Calculated properties

CuAu-ordered GaAlAs2 (P-4m2), Bi on Ga's site, an ordered alloy by DD-RSH-CAM -> closest bismuth–arsenic distance, charge state +2 2.66 Å, Bi off-site displacement, q = +2 0.02 Å, closest bismuth–arsenic distance, charge state +1 2.72 Å, Bi off-site displacement, q = +1 0.02 Å, closest bismuth–arsenic distance, charge state 0 2.75 Å, Bi off-site displacement, q = 0 0.09 Å
cubic indium arsenide (F-43m, No. 216), Bi_In defect by HSE06 hybrid DFT -> closest bismuth–arsenic distance, charge state +2 2.72 Å, Bi off-site displacement, q = +2 0.04 Å